Calculated properties

formula & symmetry & theory & atomic volume [Å³ per atom] \\
\hline
MnRu$_3$ & P6$_3$/mmc & r2SCAN & 13.5 \\
Pt$_2$In$_2$O$_7$ & Fd-3m & r2SCAN & 11.3 \\
K$_2$MgWO$_2$(AsO$_4$)$_2$ & P1 & r2SCAN & 15.2 \\
Mn$_2$HfS$_6$ & P-3m1 & r2SCAN+rVV10 & 19.6 \\